ωB97X-D3(BJ) gives gaseous SI⁺ (triplet, cation of: sulfur monoiodide) an interatomic distance d(S-I) of 2.190 Å.